Calculated properties

compound & space group & case & functional & remark & result \\
\hline
isolated Mg adatom on fully H-terminated diamond(111), one H per top C atom & - & - & rev-vdW-DF2 & the same calculation in r2SCAN+rVV10 missed its lab check on barriers; a barrier under about 0.01 eV isn't resolved & adatom migration barrier for hopping in the most favorable direction 0.000 eV \\
polar orthorhombic (Pca21) HfO$_2$ with Y on 12.5% of the cation sites and compensating vacancies on 3.12% of the O sites & - & clamped to the polar phase's (111) plane at 0% biaxial strain, in its own lowest orientation, one quasi-random Hf28Y4O62 cell & LDA & not checked against measurements & total energy difference with respect to the Pca2_1 ferroelectric film 0.0 meV per formula unit \\
B on Si's site near the interface of SiO2 on Si3N4 & - & 0.8 Å into the amorphous SiO2 from interface 2, at a site bonded to 1 N + 3 O & HISS & one site in one model; one charge is only metastable; the same calculation in HSE06 missed its lab check & E$_t$ − E$_v$ (+1/0), a-Si$_3$N$_4$ -0.25 eV \\
4H-SiC & P63mc & As on Si's site next to a vacancy of Si, on the hexagonal site of Si and the quasi-cubic site of Si, net spin 2 μB at charge +1 and 3 μB at charge 0, in a metastable form at charge +1 & r2SCAN & the same atoms are lower as another defect; may be a broken-symmetry spin state; the spin is unsure; such values missed their lab check & PL FWHM (0 K, electron capture, initial charge +1) 0.31 eV \\
Ti2CN & I41/amd & Mn migration by the vacancy mechanism, an ordered alloy, on Ti's site, paired with a vacancy of Ti & optB86b-vdW on r²SCAN geometries & the same calculation in r2SCAN missed its lab check; diffusion in real samples may be far faster & equilibrium-vacancy diffusion activation energy with μ_Ti set to bulk Ti 9.48 eV \\
zinc-blende indium(III) phosphide & F$\bar{4}$3m & selenium–hydrogen defect pair (Se$_\text{P}$–H$_\text{i}$), charge 0, C3v symmetry, local vibrational mode: the highest of 2 found about its light atoms, mainly a stretch of In-H & PBEsol at r²SCAN's lattice & rough, as the stretch pulls hard on its neighbours & ω$_{harm}$ (64-site cell, 1 k-point) 1260 cm^-1 \\
beta-Ga2O3 & C2/m & Zn on Ga's site next to interstitial Li, charge 0, on the Ga site with 6 O at 1.94 to 2.07 Å, atom: Zn with 6 O at 1.91 to 2.29 Å and 1 Li at 2.25 Å, part of the defect & HSE06 ΔSCF on r²SCAN geometries & such values missed their lab check, which had only other elements & Zn 2p core-level binding energy shift relative to substitutional Zn on the Ga site in charge state -1 0.83 eV \\
amorphous In-Zn oxide (In:Zn = 2:1) & - & O atom (bonded to 3 In and 1 Zn at 2.11 to 2.17 Å), defect-free, quenched sample 7 & r²SCAN with semicore states & such values missed their lab check; a learned potential made the glass & ¹⁷O NMR quadrupolar coupling parameter C_Q 2.23 MHz \\
amorphous In-Ga-Zn-O (In:Ga:Zn = 3:2:1) & - & O atom (bonded to 4 In at 2.09 to 2.42 Å), defect-free, quenched sample 4 & r²SCAN with semicore states & such values missed their lab check; a learned potential made the glass & ¹⁷O NMR quadrupolar coupling parameter C_Q 3.14 MHz \\
BCl$_3$ on the bare nickel (100) surface & - & coverage 1.04 per nm², intact & rev-vdW-DF2 & the same calculation in r2SCAN+rVV10 missed its lab check; at best metastable, as a reacted form is lower in r2SCAN+rVV10 & E$_{ad}$ (negative values indicate attraction to the surface) -1.54 eV \\
amorphous In-Ga-Zn-O (In:Ga:Zn = 2:1:3) & - & O atom (bonded to 3 In and 1 Zn; to 2 In and 2 Zn without the defect; 2.79 Å from the defect) at an O vacancy with one H 3.6 Å away (charge -1; as H on metal; the missing O was bonded to 1 In, 2 Ga and 1 Zn; the metals nearest to the vacant site are Ga at 1.3 Å, In at 1.7 Å, Zn at 2.7 Å, Ga at 3.1 Å and Zn at 3.3 Å) & HSE06 on r²SCAN geometries & such values missed their lab check; a learned potential made the glass; metals trap two of the electrons, and in HSE06 such forms are almost never as stable as charge +1 & ¹⁷O NMR quadrupolar coupling parameter C_Q 2.74 MHz \\
reaction Rh(hfac)(CO)$_2$ + H$_2$O$_2$ → Rh(OOH)(CO)$_2$ + Hhfac in the gas phase & - & Hhfac: hexafluoroacetylacetone (enol), hfac: hexafluoroacetylacetonate & ωB97X-D3(BJ) & - & Rh–O bond distance (reacting bond, first reactant) 2.05 Å; MBO of the reacting Rh–O bond in reactant 1 0.74; Hirshfeld stockholder charge of the first reactant's rhodium atom 0.25 e; bond distance d(H–O) (reactant 2, reacting bond) 0.97 Å; Mayer bond order of the second reactant's reacting hydrogen–oxygen bond 0.98 \\
gas-phase reaction of Ru(CH$_2$CHCH$_2$)$_2$ with N$_2$H$_4$ giving the oxidative-addition product Ru(CH$_2$CHCH$_2$)$_2$(NH$_2$)$_2$ & - & - & r²SCAN-D4//ωB97X-D3(BJ) & the same calculation in ωB97M-V missed its lab check on transition metals' reaction enthalpies & heat of reaction ΔH at 298 K -211.6 kJ mol⁻¹ \\
additional rhodium atom in the amorphous Ta$_2$O$_5$ matrix & - & charge -1, Fermi level at mid-gap, mean over cells' lowest sites & r2SCAN & not checked against measurements; a learned potential made the glass & E$_{sol}$ (ref. bulk Rh) 3.12 eV; E$_{sol}$ (ref. free Rh atom) -2.29 eV \\
the reaction AlCl2I* → AlCl2* + I* on Al-terminated D023-ZrAl3(110) & - & - & RPBE//rev-vdW-DF2 & the saddle is mainly another motion than the bond's breaking & E$_a$ from the adsorbed reactant 0.00 eV; transition-state energy relative to the gas-phase reactant -1.44 eV \\
Si-Si scission of SiH(NH$_2$)$_2$-SiH$_3$ by HF, aqueous phase, Si-rich SiN_x cluster model & - & 3 further explicit waters, etchant at 1 mol/L, associative path & DLPNO-CCSD(T)/CBS//B3LYP-D4 plus ωB97M-V/SMD solvation & this method missed its lab check & Gibbs free energy of association of the separated reactants into the reactant complex at 25 °C 10.9 kJ mol⁻¹; G$_{rel}$ of the 1st TS (forming Si–F bond, 25 °C, zero at separated reactants) 15.3 kJ mol⁻¹; Gibbs free energy at 25 °C of adduct intermediate Int1 referenced to the infinitely separated reactants -42.4 kJ mol⁻¹; ΔG of the second intermediate vs. separated reactants (adduct, 25 °C) 15.8 kJ mol⁻¹; Gibbs energy of the third activated complex (Si-O bond forming) minus the summed Gibbs energies of the individual reactants at 25 °C 24.4 kJ mol⁻¹; G(INT3, adduct) − G(separated reactants) at 25 °C -60.6 kJ mol⁻¹ \\